MnSiO3 (space group P21/c) was studied in r2SCAN+U, where its net spin moment equals 0.00 μB per atom.